First-principles data

r²SCAN gives cleavage fracture along a (111) sheet of He_i defects in Cu (Fm-3m, #225) (4.52 He per nm² or 1 per 4 primitive cells of the plane, neutral cell, cut between atomic planes 2.06 Å apart, with He on the relaxed surface after cleaving) a work function (of the face with He) of 4.8 eV.

rev-vdW-DF2 gives the Rh2Si(101) surface (Pnma, #62) (outer planes as cut: Rh/Rh/Si/Rh at depths of 0.0/0.8/1.2/1.4 Å, axes: 5.5 × 3.9 × 7.4 Å) (remark: not checked against measurements) a work function of 4.8 eV.

rev-vdW-DF2 gives the (11-21) surface of Ni2Al3 (P-3m1) (outer planes as cut: Al/Ni/Al/Ni at depths of 0.0/0.4/0.7/0.9 Å, axes: 4.0 × 4.0 × 4.9 Å) (remark: not checked against measurements) a work function of 4.6 eV.

r2SCAN+rVV10 on rescaled PBEsol geometries gives the CoSi2(223) surface (fluorite structure, unreconstructed, terrace ending in a whole Si-Co-Si layer, vicinal to (111), third lowest-energy edge termination in PBEsol at midway chemical potentials, whose least coordinated atom is Co with 4 neighbours, with 1 fewer Si atom per period than the crystal and its terraces would have) (remark: not checked against measurements) a work function of 4.8 eV.

r2SCAN+rVV10 gives one layer of pseudomorphic Ru on Mo(110) (remark: the added element's arrangement is assumed) a work function of 4.5 eV.

In experiments on TiSi2 (Fddd), the work function is 3.95 eV. rev-vdW-DF2 gives the TiSi2(111) surface (Fddd, #70) (outer planes as cut: Si/Si/Si/Si at depths of 0.0/0.9/1.2/2.2 Å, axes: 4.8 × 8.3 × 8.5 Å) (remark: not checked against measurements) a work function of 4.7 eV.

RPBE//rev-vdW-DF2 predicts that the AlCu(110) surface (C2/m, #12) (outer planes as cut: Al/Al/Cu/Al at depths of 0.0/0.5/0.9/1.3 Å, axes: 12.1 × 4.1 × 6.9 Å) (remark: not checked against measurements) has a work function of 4.3 eV.

LDA on rescaled PBEsol geometries predicts that the crystal surface cut parallel to the (3 -1 1) plane of TiN (Fm-3m, #225) (unreconstructed, vicinal to (100), second lowest-energy edge termination in PBEsol at midway chemical potentials, whose least coordinated atom is Ti with 3 neighbours, with 0.5 fewer N atoms per period than the crystal and its terraces would have) (remark: not checked against measurements) has a work function of 3.6 eV.